Relaxed structures from a DFT study of these cases:
- an In vacancy with added H near the interface of amorphous HfO2 on amorphous In2O3
- an In vacancy near the interface of amorphous HfO2 on amorphous In2O3

They can include metastable forms and reference structures, such as a clean host or a free molecule. Learned potentials proposed many of the starting structures, and made any amorphous part.

A periodic cell (Hf40In51O158, charge +4, net moment 1 μB), relaxed in r2SCAN:
249
Lattice="11 0 0 0 11 0 0 0 26.2338" pbc="T T T"
O 10.867 9.465 0.013
Hf 7.707 8.128 0.192
Hf 5.622 5.418 0.335
O 9.513 7.13 0.282
O 5.838 9.458 0.262
O 10.966 4.553 0.503
In 1.856 5.607 0.488
In 9.775 0.188 0.605
O 1.071 0.761 0.565
O 3.92 6.383 0.575
O 7.71 0.886 0.735
O 2.706 3.627 0.986
O 2.719 9.531 1.187
In 0.757 2.785 1.264
In 5.745 0.324 1.397
In 4.375 8.258 1.379
O 3.795 1.228 1.593
O 8.658 9.364 1.638
O 6.527 7.182 1.66
O 9.906 1.942 1.859
In 10.674 8.352 1.878
In 7.94 2.856 2.046
O 5.618 4.563 2.121
O 1.498 7.184 2.096
In 2.149 0.128 2.452
O 6.13 1.987 2.661
In 4.216 3.026 2.695
O 1.118 5.052 2.901
O 0.239 10.158 3.071
O 1.406 2.017 3.215
O 8.238 4.684 3.153
O 5.637 10.142 3.233
In 7.488 9.143 3.3
O 4.324 7.478 3.396
In 6.444 5.952 3.466
In 10.158 5.364 3.561
O 10.002 7.464 3.69
In 10.343 1.436 3.879
In 2.507 6.448 3.865
O 8.315 1.98 4.099
O 3.562 4.49 4.173
O 7.139 7.579 4.523
O 2.73 10.547 4.477
In 6.405 0.927 4.559
O 4.388 1.985 4.648
In 1.635 3.627 4.621
O 10.51 3.48 4.653
In 4.318 9.047 4.849
O 7.957 10.39 4.895
In 0.858 9.574 5.028
O 2.321 8.048 5.31
In 8.31 3.651 5.404
O 6.439 5.014 5.425
O 1.407 5.572 5.631
In 8.958 7.534 5.597
O 10.798 0.475 5.655
O 9.331 5.516 5.717
In 4.851 3.676 5.829
In 3.253 0.867 6.086
O 5.179 10.669 6.149
O 6.74 2.407 6.195
O 1.894 2.593 6.417
O 10.424 8.846 6.458
In 9.08 10.556 6.589
O 4.692 7.865 6.651
In 10.882 4.904 6.994
In 2.715 6.72 7.034
In 6.084 6.281 7.167
O 7.664 7.815 7.219
O 4.234 5.141 7.282
O 9.753 3.11 7.423
In 0.403 1.601 7.499
O 4.253 2.255 7.496
O 1.964 10.897 7.543
In 6.081 1.298 7.81
In 5.859 9.271 7.834
O 7.525 10.736 8.02
O 1.61 5.022 8.225
O 10.232 0.079 8.326
In 3.033 3.602 8.516
O 10.107 6.215 8.528
In 0.451 9.291 8.524
O 7.296 5.109 8.628
O 1.726 7.68 8.596
O 4.86 10.841 8.994
In 8.277 7.149 9.152
O 6.031 7.634 9.159
In 8.714 3.476 9.272
O 1.556 2.176 9.355
In 2.792 0.359 9.474
O 6.704 2.297 9.555
O 9.658 8.803 9.681
In 0.881 6.111 9.841
In 8.819 10.801 9.904
O 10.367 4.535 10.051
In 6.038 4.382 10.186
O 4.049 4.058 10.252
O 1.436 10.037 10.308
O 9.469 1.808 10.52
O 6.898 9.934 10.683
In 5.739 0.735 10.797
In 0.449 2.913 11.07
O 7.965 7.219 11.241
O 3.66 7.348 11.183
In 5.77 7.884 11.226
O 3.75 0.914 11.251
O 7.827 4.096 11.262
O 1.648 4.843 11.511
O 0.515 7.307 11.545
In 2.163 8.653 11.602
O 5.786 5.795 11.779
In 9.664 8.319 11.857
In 3.681 5.375 11.978
O 8.773 10.234 12.007
In 8.389 2.4 12.314
O 6.697 1.173 12.542
O 10.202 3.697 12.719
In 7.771 5.653 12.719
O 1.218 1.902 12.802
In 3.273 2.052 12.876
In 0.218 5.589 12.991
O 5.683 8.811 13.139
O 4.393 3.696 13.151
O 9.493 6.752 13.448
In 7.194 10.267 13.412
O 2.877 9.058 13.476
O 10.868 9.231 13.476
O 9.196 1.659 14.06
O 7.194 3.739 14.14
O 3.954 6.101 14.186
Hf 0.023 2.606 14.434
O 1.206 4.316 14.389
O 3.656 0.942 14.557
O 6.779 5.966 14.574
O 0.845 6.822 14.734
Hf 4.345 8.145 14.68
In 2.09 10.491 14.694
Hf 5.278 4.354 14.847
O 8.507 9.163 14.832
O 6.868 0.411 15.208
Hf 10.244 8.082 15.222
O 0.491 0.655 15.291
Hf 7.943 2.29 15.589
Hf 2.334 5.553 15.57
O 9.666 3.661 15.665
O 1.083 8.871 15.747
O 5.982 8.281 15.776
O 3.483 3.888 15.903
O 3.713 9.778 16.018
Hf 4.862 0.634 16.185
O 5.84 2.665 16.168
O 9.198 6.549 16.303
O 3.243 7.248 16.323
O 0.914 2.347 16.453
Hf 7.116 6.886 16.521
O 9.081 0.933 16.637
Hf 8.044 10.198 16.579
O 5.644 5.402 16.706
O 10.049 9.508 16.952
Hf 9.363 4.742 17.299
O 1.634 5.037 17.377
Hf 0.015 0.74 17.465
O 7.976 3.27 17.471
Hf 2.286 8.571 17.457
O 6.144 10.652 17.462
O 3.62 1.197 17.618
Hf 2.545 3.132 17.663
O 7.787 8.419 17.726
O 1.478 10.413 17.91
Hf 6.197 4.032 18.007
O 0.64 7.524 18.129
O 7.599 5.651 18.258
O 4.349 3.473 18.536
O 10.564 4.452 18.808
O 8.42 10.417 18.827
O 1.438 1.713 18.901
Hf 9.936 8.632 18.867
O 10.033 1.585 19.071
O 3.201 9.085 19.206
Hf 6.518 9.684 19.157
Hf 2.905 0.19 19.399
Hf 1.16 5.841 19.382
O 5.812 7.842 19.373
O 3.092 6.32 19.528
O 2.1 3.912 19.645
O 9.008 7.229 19.903
O 4.944 10.773 19.914
O 6.089 4.476 20.08
Hf 0.198 2.949 20.157
Hf 7.114 6.404 20.237
O 10.473 9.93 20.264
Hf 8.893 0.619 20.457
Hf 4.06 3.68 20.531
Hf 4 7.668 20.522
O 7.175 1.811 20.612
O 0.452 7.452 20.635
O 3.623 1.723 20.785
O 7.154 10.241 21.081
O 0.258 4.926 21.195
O 1.902 10.76 21.2
O 8.411 5.136 21.282
O 9.55 2.501 21.37
O 5.448 6.659 21.513
Hf 5.604 0.79 21.562
Hf 7.436 3.495 21.849
Hf 0.829 9.109 21.754
Hf 9.87 6.537 21.854
O 1.066 2.479 22.005
O 3.175 4.733 21.99
O 7.784 7.58 22.016
O 2.753 8.071 22.041
O 5.344 2.86 22.157
O 9.299 0.127 22.392
O 10 8.525 22.653
O 4.23 10.919 22.735
Hf 2.443 1.059 22.833
Hf 8.035 9.555 22.896
Hf 1.298 4.441 23.026
O 6.443 4.787 23.201
O 0.652 6.463 23.212
Hf 10.216 1.787 23.3
Hf 6.45 6.805 23.388
O 6.764 0.332 23.525
O 8.199 2.802 23.54
Hf 4.43 4.382 23.615
O 6.156 8.833 23.657
O 0.787 0.579 23.81
O 2.989 2.803 23.821
O 1.155 9.018 23.842
O 9.226 6.264 23.913
O 4.532 6.425 23.964
Hf 2.615 7.299 24.004
O 10.767 3.646 24.06
O 2.48 5.207 24.532
Hf 5.017 10.3 24.532
Hf 10.472 7.851 24.691
O 8.591 9.011 24.81
O 3.119 0.392 24.887
O 3.53 8.88 24.946
O 9.341 1.134 25.033
Hf 7.41 1.78 25.102
In 9.401 4.744 25.36
O 6.88 6.548 25.419
O 4.986 3.853 25.505
O 5.474 1.11 25.59
O 1.285 7.345 25.641
Hf 1.79 10.032 25.583
In 3.569 2.207 25.865
O 7.804 3.636 26.224

A periodic cell (Hf40In51O158, net moment 1 μB), relaxed in r2SCAN:
249
Lattice="11 0 0 0 11 0 0 0 26.2338" pbc="T T T"
O 10.893 9.491 0.01
O 7.764 3.794 0.062
O 9.553 7.106 0.225
Hf 7.73 8.15 0.181
Hf 5.784 5.349 0.325
O 5.879 9.449 0.284
O 0.06 4.592 0.421
In 1.915 5.688 0.461
O 4.052 6.339 0.513
In 9.867 0.247 0.645
O 1.093 0.798 0.614
O 7.746 0.913 0.805
O 2.752 3.659 1.018
O 2.85 9.619 1.141
In 4.364 8.201 1.35
In 5.737 0.313 1.43
In 0.792 2.916 1.445
O 3.791 1.24 1.632
O 8.717 9.334 1.634
O 6.649 7.124 1.661
O 9.937 2.002 1.927
In 10.765 8.259 1.857
O 1.559 7.156 2.039
In 7.936 2.845 2.088
O 5.651 4.533 2.139
In 2.155 0.1 2.472
O 6.122 1.966 2.707
In 4.224 3.024 2.716
O 1.024 4.676 2.951
O 0.264 10.078 3.056
O 8.251 4.634 3.232
O 5.67 10.101 3.242
O 1.387 1.895 3.322
In 7.535 9.095 3.281
O 4.35 7.388 3.356
In 6.422 5.934 3.488
In 10.191 5.296 3.671
In 2.418 6.344 3.735
O 10.007 7.404 3.702
In 10.325 1.396 3.945
O 8.292 1.904 4.117
O 3.544 4.459 4.186
O 7.12 7.565 4.533
O 2.737 10.458 4.5
In 6.388 0.852 4.585
O 4.351 1.929 4.667
In 1.626 3.533 4.683
In 4.314 8.949 4.822
O 10.461 3.378 4.86
O 7.973 10.322 4.907
In 0.845 9.472 5.01
O 2.309 7.937 5.22
In 8.267 3.588 5.426
O 6.407 4.97 5.44
O 1.297 5.515 5.572
In 8.927 7.483 5.617
O 10.799 0.372 5.678
In 4.832 3.614 5.839
O 9.269 5.469 5.754
In 3.247 0.771 6.123
O 6.71 2.344 6.208
O 5.173 10.603 6.152
O 1.886 2.487 6.46
O 10.413 8.764 6.458
O 4.661 7.816 6.629
In 9.076 10.471 6.619
In 2.654 6.615 6.937
In 10.81 4.764 6.992
O 4.178 5.083 7.248
In 6.022 6.229 7.201
O 7.625 7.76 7.244
In 0.382 1.504 7.534
O 4.251 2.203 7.495
O 9.68 2.979 7.47
O 1.96 10.806 7.59
In 6.061 1.246 7.848
In 5.819 9.214 7.858
O 7.499 10.685 8.013
O 1.573 4.887 8.146
O 10.217 10.985 8.359
In 2.998 3.493 8.535
O 10.059 6.098 8.523
O 1.667 7.548 8.487
O 7.248 5.044 8.617
In 0.447 9.189 8.575
O 4.814 10.788 9.007
In 8.239 7.056 9.166
O 5.93 7.554 9.153
In 8.671 3.392 9.316
O 1.528 2.06 9.367
In 2.749 0.228 9.569
O 6.657 2.249 9.587
O 9.615 8.724 9.649
In 0.895 5.972 9.782
In 8.77 10.729 9.925
O 10.388 4.386 9.989
O 4.021 4.107 10.194
In 6.012 4.354 10.217
O 1.435 9.865 10.363
O 9.402 1.725 10.558
O 6.832 9.872 10.625
In 5.694 0.667 10.845
In 0.407 2.775 11.08
O 3.721 1.014 11.248
O 7.897 7.174 11.221
In 5.68 7.876 11.235
O 7.812 4.097 11.263
O 3.515 7.391 11.298
O 0.429 7.087 11.432
O 1.65 4.685 11.461
O 5.722 5.791 11.754
In 9.65 8.22 11.821
In 1.884 8.566 11.934
In 3.624 5.383 11.969
O 8.716 10.113 11.979
In 8.315 2.41 12.381
O 6.706 1.079 12.541
O 10.201 3.599 12.696
O 1.184 1.726 12.782
In 7.686 5.657 12.788
In 3.201 2.133 12.922
In 0.202 5.452 12.958
O 4.423 3.713 13.114
O 5.761 8.778 13.159
O 0.067 9.022 13.232
O 9.472 6.676 13.384
In 7.255 10.232 13.486
O 3.043 9.103 13.556
O 9.199 1.611 14.071
O 7.192 3.669 14.072
O 3.935 6.101 14.149
O 1.362 4.117 14.273
Hf 0.04 2.562 14.445
O 6.657 6.177 14.537
O 3.673 0.988 14.565
O 0.829 6.617 14.627
Hf 4.456 8.118 14.712
In 2.119 10.514 14.701
Hf 5.355 4.435 14.792
Hf 10.443 8.103 14.937
O 8.572 9.167 14.919
O 6.868 0.444 15.223
O 0.529 0.683 15.344
Hf 2.334 5.546 15.482
Hf 7.935 2.353 15.552
O 9.706 3.728 15.587
O 1.061 8.992 15.728
O 3.523 3.912 15.892
O 5.996 8.486 15.914
O 3.728 9.84 16.086
Hf 4.883 0.664 16.187
O 5.863 2.729 16.187
O 9.257 6.628 16.231
O 3.239 7.25 16.286
Hf 7.171 6.992 16.381
O 0.89 2.403 16.477
Hf 8.095 10.251 16.611
O 9.058 1.041 16.667
O 5.675 5.496 16.655
O 10.09 9.796 17.144
Hf 9.418 4.844 17.206
O 1.632 5.082 17.335
Hf 2.254 8.656 17.315
O 8.013 3.398 17.401
Hf 10.976 0.762 17.488
O 6.194 10.777 17.514
O 3.625 1.272 17.612
Hf 2.555 3.175 17.613
O 7.879 8.494 17.77
Hf 6.215 4.122 17.933
O 1.512 10.492 17.937
O 0.648 7.568 18.114
O 7.629 5.757 18.182
O 4.349 3.597 18.488
O 10.558 4.532 18.794
O 1.411 1.759 18.923
Hf 9.971 8.698 18.851
O 8.382 10.507 18.935
O 10.004 1.651 19.113
O 3.141 9.056 19.183
Hf 6.526 9.756 19.167
Hf 2.851 0.231 19.339
Hf 1.168 5.891 19.331
O 5.821 7.909 19.37
O 2.066 3.955 19.613
O 3.162 6.203 19.615
O 4.873 10.812 19.836
O 9.07 7.243 19.904
O 6.123 4.564 20.008
Hf 0.183 3.018 20.142
Hf 7.154 6.465 20.144
O 10.516 9.988 20.271
Hf 8.859 0.714 20.498
Hf 4.035 3.89 20.458
Hf 4.008 7.691 20.467
O 7.155 1.917 20.608
O 0.511 7.496 20.628
O 3.644 1.859 20.666
O 7.047 10.385 21.149
O 0.251 4.993 21.19
O 1.971 10.829 21.233
O 8.381 5.221 21.311
Hf 5.463 0.971 21.353
O 9.529 2.601 21.399
O 5.476 6.658 21.464
Hf 0.861 9.165 21.717
Hf 9.88 6.608 21.826
Hf 7.417 3.581 21.867
O 1.058 2.543 22.012
O 3.121 4.79 22.012
O 7.785 7.687 21.974
O 2.807 8.139 22.013
O 5.297 3.02 22.078
O 9.29 0.199 22.416
O 10.031 8.592 22.631
O 4.369 0.147 22.777
Hf 2.425 1.129 22.858
Hf 8.023 9.623 22.915
Hf 1.275 4.513 23.024
O 0.672 6.543 23.206
Hf 10.197 1.873 23.326
O 6.454 4.823 23.259
Hf 6.463 6.852 23.32
O 8.115 2.77 23.539
Hf 4.418 4.436 23.607
O 6.131 8.858 23.632
O 0.774 0.678 23.829
O 2.981 2.857 23.847
O 1.196 9.11 23.802
O 6.949 0.227 23.874
O 9.241 6.335 23.876
O 4.531 6.479 23.878
O 10.694 3.755 24.016
Hf 2.651 7.363 23.957
O 2.481 5.273 24.532
Hf 10.508 7.916 24.647
Hf 5.066 10.352 24.55
O 8.628 9.021 24.799
O 3.119 0.418 24.874
O 3.579 8.917 24.918
O 9.407 1.286 25.125
Hf 7.426 1.778 25.158
In 9.419 4.881 25.419
O 6.889 6.605 25.375
O 4.994 3.867 25.482
O 1.347 7.463 25.604
Hf 1.829 10.035 25.608
O 5.458 1.159 25.668
In 3.548 2.23 25.892

A periodic cell (Hf40In51O158, charge +2, net moment 1 μB), relaxed in r2SCAN:
249
Lattice="11 0 0 0 11 0 0 0 26.2338" pbc="T T T"
O 10.898 9.465 0.03
Hf 7.729 8.146 0.189
O 5.877 9.467 0.242
Hf 5.611 5.46 0.346
O 9.54 7.131 0.269
O 0.012 4.556 0.48
In 1.881 5.625 0.484
In 9.819 0.196 0.596
O 1.101 0.769 0.572
O 3.927 6.438 0.577
O 7.748 0.879 0.731
O 2.735 3.639 0.996
O 2.762 9.541 1.192
In 0.788 2.806 1.302
In 5.776 0.331 1.384
In 4.428 8.287 1.443
O 3.816 1.23 1.588
O 6.529 7.211 1.678
O 8.678 9.346 1.656
O 9.936 1.937 1.859
In 10.683 8.341 1.905
In 7.968 2.849 2.045
O 5.593 4.587 2.126
O 1.48 7.134 2.118
In 2.168 0.125 2.461
O 6.14 1.996 2.648
In 4.212 3.027 2.71
O 1.105 5.015 2.92
O 8.271 4.714 3.027
O 0.251 10.155 3.091
O 1.434 2.009 3.234
O 5.649 10.108 3.187
In 7.501 9.105 3.321
O 4.29 7.473 3.426
In 6.515 5.902 3.475
In 10.153 5.344 3.605
O 10.002 7.452 3.719
In 10.347 1.397 3.875
In 2.479 6.426 3.907
O 8.313 1.974 4.091
O 3.538 4.463 4.208
In 6.401 0.905 4.547
O 7.164 7.537 4.539
O 2.734 10.527 4.478
O 4.398 1.956 4.645
O 10.495 3.43 4.618
In 1.606 3.611 4.688
In 4.292 9.012 4.885
O 7.949 10.382 4.902
In 0.863 9.586 5.078
O 6.47 4.947 5.428
O 2.295 8.029 5.351
In 8.366 3.545 5.523
O 10.771 0.464 5.671
O 9.319 5.458 5.713
O 1.344 5.555 5.653
In 8.978 7.487 5.653
In 4.857 3.644 5.841
In 3.256 0.837 6.1
O 5.172 10.621 6.13
O 6.742 2.33 6.206
O 1.881 2.535 6.444
O 10.405 8.847 6.468
In 9.054 10.541 6.619
O 4.676 7.816 6.662
In 10.813 4.936 7.125
In 2.691 6.682 7.087
In 6.078 6.234 7.173
O 7.628 7.798 7.214
O 4.242 5.101 7.292
O 9.69 3.057 7.377
In 0.4 1.538 7.544
O 4.259 2.234 7.486
O 1.957 10.828 7.512
In 6.066 1.257 7.831
In 5.851 9.216 7.838
O 7.498 10.684 8.057
O 1.647 4.999 8.211
O 10.209 0.018 8.361
O 10.149 6.464 8.421
In 3.018 3.536 8.553
O 7.314 5.051 8.616
In 0.364 9.147 8.564
O 1.758 7.64 8.683
O 4.842 10.782 8.969
In 8.275 7.076 9.135
O 6.025 7.585 9.162
In 8.743 3.378 9.339
O 1.597 2.061 9.373
In 2.772 0.234 9.475
O 6.699 2.256 9.564
In 0.752 5.98 9.834
O 9.585 8.808 9.779
O 10.553 4.192 9.88
In 8.761 10.756 9.977
In 6.048 4.346 10.188
O 4.055 3.986 10.278
O 1.368 9.974 10.33
O 9.389 1.677 10.618
In 5.759 0.621 10.785
O 6.971 9.899 10.931
In 0.468 2.8 11.136
O 3.765 0.822 11.24
O 7.923 7.125 11.24
O 3.657 7.402 11.241
In 5.776 7.902 11.225
O 7.851 4.104 11.275
O 1.658 4.8 11.541
O 0.47 7.192 11.557
O 5.745 5.788 11.731
In 2.075 8.597 11.654
In 9.622 8.137 11.839
In 3.654 5.404 11.965
In 8.35 2.433 12.41
O 9.104 10.167 12.386
O 6.696 1.144 12.525
In 3.395 2.105 12.781
O 10.262 3.593 12.768
In 7.626 5.597 12.826
O 1.343 1.803 12.878
In 0.214 5.496 13.046
O 4.425 3.768 13.151
O 5.598 8.783 13.178
O 9.422 6.628 13.437
In 7.114 10.222 13.353
O 10.166 10.413 13.361
O 2.753 9.083 13.539
O 10.838 9.15 13.495
O 9.225 1.655 14.102
O 7.172 3.624 14.146
O 3.837 6.138 14.168
O 1.217 4.268 14.421
O 3.873 0.981 14.462
Hf 0.075 2.538 14.53
In 2.158 10.743 14.534
O 6.59 6.114 14.576
Hf 4.272 8.14 14.676
O 0.741 6.869 14.814
Hf 5.318 4.393 14.855
O 8.245 8.922 14.859
O 6.921 0.385 15.182
Hf 10.035 7.872 15.166
O 0.531 0.579 15.3
Hf 2.274 5.602 15.547
Hf 7.958 2.293 15.573
O 9.648 3.653 15.682
O 3.485 3.943 15.919
O 5.699 8.357 16.012
O 3.481 9.864 16.028
Hf 4.912 0.705 16.189
O 5.83 2.655 16.213
O 9.09 6.46 16.281
O 3.081 7.342 16.277
Hf 6.969 6.942 16.426
Hf 8.103 10.175 16.516
O 9.167 0.889 16.627
O 0.874 2.593 16.611
O 5.598 5.404 16.738
O 10.102 9.25 16.733
Hf 9.33 4.716 17.322
Hf 0.125 0.904 17.38
O 1.709 5.157 17.426
O 7.968 3.238 17.509
Hf 2.365 8.718 17.505
O 6.221 10.743 17.456
O 3.615 1.207 17.6
Hf 2.535 3.228 17.643
O 7.779 8.444 17.701
O 1.399 10.43 17.944
Hf 6.198 4.035 18.02
O 0.723 7.62 18.139
O 7.571 5.67 18.245
O 4.375 3.45 18.573
O 10.586 4.527 18.823
Hf 9.964 8.668 18.791
O 8.528 10.405 18.773
O 1.513 1.751 18.963
O 10.084 1.639 19.061
Hf 6.585 9.716 19.111
O 3.289 9.117 19.188
Hf 2.945 0.273 19.407
Hf 1.212 5.899 19.367
O 5.86 7.894 19.415
O 3.161 6.34 19.594
O 2.123 3.975 19.664
O 9.086 7.244 19.857
O 4.996 10.82 19.897
Hf 0.233 3 20.148
O 6.122 4.49 20.097
Hf 7.168 6.426 20.194
O 10.495 9.921 20.267
Hf 8.972 0.628 20.42
Hf 4.086 3.714 20.538
O 7.232 1.821 20.602
Hf 4.073 7.693 20.56
O 0.524 7.463 20.673
O 3.651 1.749 20.811
O 7.221 10.259 21.039
O 0.284 4.955 21.224
O 1.947 10.771 21.201
O 8.444 5.166 21.273
O 9.59 2.527 21.365
Hf 5.658 0.808 21.548
O 5.507 6.653 21.522
Hf 7.479 3.51 21.827
Hf 9.914 6.561 21.84
Hf 0.854 9.138 21.753
O 1.102 2.506 22.011
O 3.207 4.755 22.019
O 7.836 7.609 21.987
O 2.807 8.099 22.063
O 5.39 2.872 22.154
O 9.346 0.147 22.371
O 10.036 8.545 22.663
O 4.276 10.94 22.728
Hf 2.484 1.077 22.831
Hf 8.076 9.573 22.871
Hf 1.324 4.462 23.033
O 6.492 4.785 23.216
Hf 10.252 1.808 23.284
O 0.664 6.479 23.252
Hf 6.531 6.801 23.38
O 6.808 0.328 23.506
O 8.229 2.792 23.519
Hf 4.477 4.397 23.623
O 6.194 8.833 23.632
O 0.822 0.598 23.798
O 3.034 2.814 23.834
O 1.187 9.035 23.848
O 9.219 6.285 23.899
O 4.593 6.434 23.977
Hf 2.662 7.316 24.011
O 10.786 3.666 24.057
O 2.516 5.228 24.543
Hf 5.058 10.303 24.517
Hf 10.506 7.863 24.691
O 8.615 9.023 24.804
O 3.152 0.395 24.888
O 3.571 8.896 24.936
O 9.381 1.131 25.019
Hf 7.458 1.785 25.094
In 9.428 4.771 25.364
O 6.907 6.556 25.435
O 5.008 3.878 25.524
O 5.514 1.122 25.574
O 1.329 7.381 25.649
Hf 1.831 10.029 25.596
In 3.599 2.214 25.87
O 7.859 3.61 26.204

A periodic cell (Hf40In51O158, charge +1, net moment 2 μB), relaxed in r2SCAN:
249
Lattice="11 0 0 0 11 0 0 0 26.2338" pbc="T T T"
O 10.873 9.492 0.011
O 9.519 7.121 0.228
Hf 7.705 8.142 0.193
Hf 5.662 5.427 0.337
O 5.833 9.446 0.272
O 0.007 4.594 0.45
In 1.85 5.7 0.528
O 3.961 6.401 0.519
In 9.828 0.239 0.611
O 1.068 0.822 0.579
O 7.727 0.893 0.748
O 2.735 3.678 1
O 2.801 9.659 1.106
In 5.737 0.322 1.407
In 0.784 2.912 1.426
In 4.304 8.253 1.39
O 3.795 1.263 1.606
O 6.585 7.131 1.649
O 8.688 9.328 1.643
O 9.924 1.983 1.885
In 10.751 8.299 1.874
In 7.94 2.836 2.059
O 5.614 4.561 2.122
O 1.553 7.224 2.072
In 2.146 0.131 2.446
O 6.121 1.985 2.671
In 4.21 3.041 2.717
O 1.056 4.739 2.939
O 8.268 4.651 3.132
O 0.235 10.143 3.073
O 5.669 10.126 3.231
O 1.407 1.934 3.296
In 7.515 9.105 3.301
O 4.297 7.443 3.374
In 6.498 5.899 3.468
In 10.184 5.297 3.632
O 10.029 7.415 3.707
In 2.394 6.391 3.788
In 10.333 1.379 3.895
O 8.293 1.907 4.098
O 3.543 4.462 4.209
O 7.156 7.537 4.517
O 2.747 10.49 4.466
In 6.399 0.873 4.564
O 4.394 1.934 4.662
In 1.597 3.578 4.689
O 10.454 3.372 4.756
In 4.3 8.966 4.849
O 7.96 10.33 4.925
In 0.868 9.537 5.021
O 2.308 7.987 5.305
O 6.448 4.936 5.42
In 8.339 3.545 5.472
O 1.307 5.553 5.61
In 8.984 7.493 5.614
O 10.813 0.435 5.676
O 9.284 5.463 5.724
In 4.847 3.621 5.838
In 3.264 0.804 6.089
O 5.174 10.589 6.15
O 6.739 2.326 6.22
O 1.926 2.536 6.457
O 10.435 8.83 6.457
In 9.094 10.529 6.606
O 4.685 7.791 6.655
In 2.676 6.659 7.023
In 10.798 4.917 7.084
In 6.084 6.214 7.149
O 7.629 7.789 7.182
O 4.235 5.082 7.279
O 9.703 3.04 7.426
In 0.42 1.561 7.526
O 4.264 2.187 7.526
O 1.992 10.831 7.539
In 5.872 9.207 7.805
In 6.09 1.254 7.863
O 7.536 10.683 8.051
O 1.632 4.997 8.179
O 10.252 0.034 8.342
O 10.167 6.459 8.391
In 3.029 3.555 8.527
In 0.452 9.198 8.527
O 7.304 5.047 8.605
O 1.797 7.643 8.656
O 4.915 10.75 9.031
In 8.305 7.076 9.087
O 6.097 7.634 9.187
In 8.761 3.384 9.337
O 1.612 2.094 9.369
In 2.841 0.302 9.467
O 6.733 2.221 9.609
O 9.643 8.83 9.736
In 0.769 6.017 9.796
O 10.54 4.254 9.914
In 8.811 10.778 9.916
O 4.073 4.029 10.244
In 6.072 4.332 10.2
O 1.45 10.007 10.3
O 9.438 1.673 10.636
In 5.821 0.559 10.851
O 7.18 9.912 11.031
In 0.464 2.851 11.109
O 8.001 7.055 11.198
O 3.757 7.352 11.177
O 3.82 0.856 11.25
O 7.882 4.083 11.255
In 5.867 7.848 11.254
O 1.673 4.851 11.521
O 0.542 7.281 11.53
In 2.221 8.599 11.537
O 5.81 5.745 11.779
In 9.659 8.148 11.765
In 3.696 5.378 11.957
In 8.354 2.418 12.4
O 6.757 1.083 12.587
O 9.416 9.976 12.732
O 1.269 1.889 12.827
In 3.336 2.06 12.829
O 10.212 3.699 12.773
In 7.759 5.584 12.819
In 0.252 5.57 13.001
O 4.415 3.717 13.142
O 5.719 8.763 13.178
O 9.523 6.769 13.447
O 2.886 9.071 13.428
In 7.293 10.174 13.411
O 10.522 9.559 13.635
O 9.238 1.636 14.093
O 7.21 3.62 14.085
O 3.929 6.12 14.154
O 1.221 4.326 14.409
O 3.683 0.962 14.521
Hf 0.023 2.617 14.46
O 6.725 6.106 14.549
In 2.084 10.531 14.601
Hf 4.356 8.144 14.672
Hf 5.375 4.406 14.798
O 0.832 6.817 14.754
O 8.25 8.891 15.04
O 6.878 0.383 15.21
Hf 10.191 8.1 15.208
O 0.498 0.663 15.283
Hf 7.931 2.305 15.572
Hf 2.375 5.558 15.559
O 1.045 8.893 15.609
O 9.662 3.684 15.675
O 3.508 3.903 15.9
O 5.787 8.375 15.984
O 3.621 9.837 16
Hf 4.858 0.657 16.166
O 5.837 2.682 16.16
O 9.235 6.585 16.327
O 3.211 7.271 16.308
Hf 7.088 6.994 16.376
O 0.912 2.386 16.47
O 9.077 0.949 16.643
Hf 8.012 10.218 16.615
O 5.64 5.444 16.652
O 10.027 9.537 16.927
Hf 9.333 4.788 17.293
Hf -0.001 0.788 17.448
O 1.663 5.07 17.381
Hf 2.245 8.646 17.359
O 7.953 3.301 17.461
O 6.13 10.738 17.505
O 3.613 1.213 17.61
Hf 2.543 3.16 17.64
O 7.782 8.455 17.783
O 1.435 10.455 17.91
Hf 6.176 4.082 17.959
O 0.63 7.565 18.104
O 7.566 5.708 18.204
O 4.344 3.501 18.527
O 10.558 4.492 18.791
Hf 9.903 8.655 18.822
O 8.405 10.468 18.834
O 1.433 1.742 18.91
O 10.024 1.624 19.074
O 3.159 9.086 19.146
Hf 6.505 9.716 19.162
Hf 2.879 0.209 19.376
Hf 1.163 5.877 19.351
O 5.792 7.883 19.379
O 2.087 3.936 19.638
O 3.107 6.294 19.565
O 9.03 7.22 19.885
O 4.899 10.757 19.943
Hf 0.194 2.988 20.145
O 6.09 4.509 20.051
Hf 7.111 6.433 20.178
O 10.451 9.942 20.242
Hf 8.886 0.658 20.455
Hf 4.05 3.727 20.513
Hf 3.99 7.702 20.49
O 7.161 1.84 20.612
O 0.468 7.47 20.624
O 3.625 1.757 20.765
O 7.138 10.285 21.082
O 0.247 4.957 21.185
O 1.89 10.797 21.192
O 8.385 5.173 21.276
O 9.537 2.542 21.366
Hf 5.579 0.824 21.548
O 5.442 6.676 21.483
Hf 0.818 9.137 21.723
Hf 7.416 3.53 21.841
Hf 9.864 6.564 21.829
O 1.053 2.512 22.001
O 3.155 4.75 21.987
O 7.771 7.633 21.982
O 2.754 8.117 22.017
O 5.327 2.9 22.144
O 9.298 0.159 22.387
O 9.992 8.555 22.629
O 4.224 10.964 22.742
Hf 2.432 1.099 22.832
Hf 8.027 9.585 22.889
Hf 1.285 4.479 23.025
O 6.43 4.816 23.198
O 0.648 6.503 23.195
Hf 10.2 1.833 23.298
Hf 6.441 6.836 23.348
O 6.758 0.358 23.536
O 8.167 2.806 23.525
Hf 4.412 4.421 23.614
O 6.149 8.864 23.646
O 0.779 0.634 23.824
O 2.972 2.841 23.824
O 1.144 9.073 23.808
O 9.219 6.3 23.878
O 4.519 6.469 23.915
O 10.727 3.699 24.028
Hf 2.608 7.34 23.976
O 2.476 5.251 24.52
Hf 5.014 10.329 24.536
Hf 10.471 7.891 24.664
O 8.588 9.038 24.799
O 3.118 0.444 24.875
O 3.521 8.925 24.9
O 9.337 1.166 25.034
Hf 7.409 1.805 25.114
In 9.407 4.821 25.384
O 6.874 6.577 25.385
O 4.993 3.874 25.49
O 5.476 1.125 25.613
O 1.289 7.405 25.603
Hf 1.784 10.084 25.567
In 3.548 2.244 25.884
O 7.805 3.668 26.224
